Within r2SCAN, an C atom replacing Si at the coincident-lattice interface between tetragonal MoSi2(110) and the (0001) face of Ti (areal solute density 1/0.71 nm⁻², commensurate 4:9 surface cells, θ = 0.1°, ε(Ti) = 2.8%, 2.5%) (remark: not checked against measurements; an idealized interface, with no sites tried inside the Ti; a lower structure may exist; a lower, rearranged form isn't counted; the conductor would break within itself first) is found to have a free-surface segregation energy from a substitutional site in bulk MoSi2, solute on the Ti fracture surface (negative if bound) of -3.33 eV.